Computed values

When the initial uptake of Mo(CO)6 after the inhibitor 2,2,6,6-tetramethyl-3,5-heptanedione (enol) (100 Pa; a layer with a one-molecule gap in each cell wherever it stays) on pristine Mo(110) compared to a-SiO₂ with a surface OH density of 4.1 per nm² (partial pressure of the precursor: 10 Pa) is calculated with transition-state theory on rev-vdW-DF2//r2SCAN+rVV10 (no better than guessing on published processes) (remark: this method missed its lab check on sticking probabilities; first steps on ideal surfaces, not a film's selectivity; one patch of a glass that a learned potential made; the slab has a lower form; this approach missed its lab check on selectivity; uptake on Mo(110) may be too high; uptake on SiO2 is rough), the log10 of the uptake selectivity for Mo(110) over SiO₂ (ratio of rates) at 150 °C is 11.6, the log10 of the uptake selectivity for Mo(110) over SiO₂ (ratio of rates) at 250 °C is 10.3 and the log10 of the uptake selectivity for Mo(110) over SiO₂ (ratio of rates) at 350 °C is 9.3.